At the DFT-r2SCAN level, ZnSiGeO$_{5}$ (space group C2/c) shows a mean separation ⟨d⟩ between zinc and its 7 closest neighbors of 2.270 Å.